First-principles data

formula; space group; case; theory; remark; result
Cu2CdSiSe4; Pmn21; Ta substituting for Cd, 1 in 4; HSE; -; "calculated largest energy gap near the Fermi level 0.849 eV; calculated ε(lowest unoccupied) − ε(highest occupied) 0.313 eV; total magnetization of the cell 1 Bohr magnetons; maximum site-projected spin moment 0.685 Bohr magnetons"
Bi1 F6 Ni1; R-3, no. 148; Bi-site Ge, 1-in-4 replacement; GGA-PBEsol; doubtful; total magnetization of the cell 5 Bohr magnetons
Ca2 Pd3 Zn1; R-3m, no. 166; neutral vacancy on the Zn sublattice, 24-atom supercell, elemental reference states; LAK; doubtful: it includes the strain energy of another functional's geometry; formation energy E_f 1.4 eV
(11-20)-oriented Ag1 S6 V3 surface; R-3, no. 148; film thickness 10.9 Å; GGA-PBEsol; -; work function φ 5.6 eV
Al; I4/mmm, no. 139; substitutional Au atom, 1-in-36 replacement; r²SCAN; -; substitution energy -0.5 eV
K2H2SeS; P1; -; r²SCAN; -; formation energy -0.8 eV/atom
In5AlAs4Sb2; P1; neutral As-on-In antisite (site 1 of 5), 24-atom cell, from the pure elements; MS0; doubtful: it includes the strain energy of another functional's geometry; formation energy E_f 1.6 eV
Br2 Cl1 Li2 Rb1; Imm2, no. 44; -; r²SCAN; -; atomic volume 26 A^3/atom
(010)-oriented orthorhombic Cr2B surface; -; film thickness 3.6 Å; GGA-PBEsol; -; density of electronic states g(E) within roughly 0.2 eV on either side of the Fermi level 0.997 states/eV per atom
Al1 Rh3; P4/mbm, no. 127; neutral vacancy on the Rh sublattice (13-fold site), 32-atom simulation cell, Al-rich chemical potentials; optPBE-vdW; doubtful: it includes the strain energy of another functional's geometry; formation energy E_f 1.0 eV
Cu6 Ir3 Nb1 Ru6; P3m1, no. 156; -; r²SCAN; -; formation energy 0.1 eV/atom
Al3 F4 Ga1 S4; P3m1, no. 156; -; rVV10; -; atomic volume 19 A^3/atom
B1 Ni2; I4/mcm, no. 140; B-site Te, 1-in-8 replacement; LDA; -; density of electronic states g(E) within roughly 0.4 eV on either side of the Fermi level 0.606 states/eV per atom
(010)-oriented Bi3 Ni1 surface; Pnma, no. 62; film thickness 10.2 Å; HISS; doubtful: it includes the strain energy of another functional's geometry; surface energy σ 0.5 J m-2
P1 Ta1; I41md, no. 109; Ta-site Hf, 1-in-18 replacement; HSE; doubtful: it includes the strain energy of another functional's geometry; substitution energy -0.4 eV
(10-11)-oriented O6 Pb1 Ru2 surface; P-31m, no. 162; film thickness 13.4 Å; GGA-PBEsol; -; surface energy σ 0.6 J m-2
ordered InP0.25As0.75; Pmn21, no. 31; -; GGA-PBEsol; -; "isotropic shear modulus μ (Hill approximation) 27.34 GPa; E_Hill 70.90 GPa; Poisson's ratio ν_H in the Hill approximation 0.297; H_V (empirical estimate) 4.128 GPa; polycrystalline longitudinal sound velocity 4.184 km s⁻¹; shear sound speed (polycrystalline) 2.250 km s⁻¹"
As4 S1 Sc5; I4/m, no. 87; As-site Sb, 1-in-16 replacement; mBEEF; doubtful: it includes the strain energy of another functional's geometry; substitution energy 1.3 eV
MgPdGa; I4mm; -; GGA-PBEsol; -; density of electronic states g(E) within roughly 0.4 eV on either side of the Fermi level 0.284 states/eV per atom
Pt2NiSi4; R-3m; neutral Si vacancy (9-fold site), 28-atom cell, from the pure elements; BEEF-vdW; -; formation energy E_f 1.4 eV
Al8 As4 P3 Sb1; Pm, no. 6; neutral vacancy on the P sublattice (site 2 of 3), simulation box of 64 atoms; GGA-PBEsol; -; calculated ε(lowest unoccupied) − ε(highest occupied) 0.000 eV
(110)-oriented Ge1 Te2 surface; I-42d, no. 122; film thickness 8.3 Å; GW (G0W0@r2SCAN); doubtful; calculated minimum direct band gap 0.727 eV
(010)-oriented Ag1 Sb1 Te2 surface; C2/m, no. 12; film thickness 4.3 Å; PET-OMat-S (machine-learned potential); -; surface energy σ 0.1 J m-2
CuI2Br; P21/m; -; GGA-PBEsol; -; "shear sound speed (polycrystalline) 1.344 km s⁻¹; Θ_D (elastic) 141.7 K"